1. CF on unpassivated, bare W(110), 0.88 intact molecules per nm²: rev-vdW-DF2 closest bonding distance of adsorbate C to surface W 2.09 Å
2. gas-phase silylation reaction TaCl5 + SiH4 → Ta(SiH3)Cl4 + HCl: r²SCAN-D4//ωB97X-D3(BJ) (remark: not checked against measurements) H(TS) − H(separated reactants) at 298 K on the singlet (S = 0) surface 136.6 kJ/mol
3. aqueous conversion of [CoCl2(OH)(H2O)3] (octahedral, singlet) to [CoCl2(OH)(H2O)3] (octahedral, quintet): PBE0-D3(BJ)/SMD//B3LYP-D4 with no outer waters (remark: not checked against measurements; a closed shell was kept, though an open one is lower) standard Gibbs energy change at 25 °C -31.1 kJ/mol
4. the reaction Ir(MeCp)(chd)* + O* → Ir(chd)* + cyclo[C(CH3)(O)CHCHCHCH]* on Ir(211), chd: 1,3-cyclohexadiene: harmonic transition-state theory on rev-vdW-DF2 (remark: this method missed its lab check on barriers; the saddle is only one stage's, and another may be higher; a much lower path may exist; DFT didn't follow the whole path) log10 of the forward rate constant in site⁻¹ s⁻¹ at 200 °C and unit coverages -28.1, log10 of the forward rate constant in site⁻¹ s⁻¹ at 300 °C and unit coverages -20.8, log10 of the forward rate constant in site⁻¹ s⁻¹ at 400 °C and unit coverages -15.6, log10 of the reverse rate coefficient in s⁻¹ per surface site at 300 °C, for unit coverages of the reacting species -24.1
5. β-Ga2O3 (space group C2/m, No. 12), C incorporated on the O sublattice, three-coordinate oxygen site bonded to two tetrahedral gallium atoms, charge-neutral, carbon displaced from the site on relaxation, 1 × 10²⁰ defects per cm³: PBEsol (partly with r²SCAN force constants) + T-matrix and Boltzmann transport (remark: the same calculation in r2SCAN missed its lab check; the longest shear waves are probably too slow) mean phonon relaxation rate due to defect scattering at 1 THz 0.26 ns⁻¹
6. the gas-phase ion-pair formation e⁻ + GaH2Ph → GaH2⁺ + Ph⁻ + e⁻: r²SCAN-D4//ωB97X-D3(BJ) (remark: not checked against measurements) thermochemical threshold at 0 K 9.76 eV
7. one Ga atom on free-standing monolayer 1H-WS2 with two S vacancies, one in each face and as close as they can be: RPBE on r²SCAN+rVV10 geometries (remark: not checked against measurements) cross-layer diffusion barrier starting at the landing site 4.13 eV
8. the gas-phase ion-pair formation e⁻ + GaCl(OMe) → GaCl⁻ + OCH3⁺ (rearranged) + e⁻: r²SCAN-D4//ωB97X-D3(BJ) (remark: not checked against measurements) thermochemical threshold at 0 K 8.62 eV